DFT results

r2SCAN+rVV10 predicts that CsMo₃Te₃ (space group P6₃/m) has a Wulff-shape surface energy Σγ_hkl A_hkl/ΣA_hkl of 0.36 J/m^2, a flatness of the Wulff construction of 1, an elongation ratio of the Wulff shape of 3.24, a Wulff crystal sphericity of 0.79 and a formation energy of a 5-nanometer particle of -0.509 eV atom⁻¹.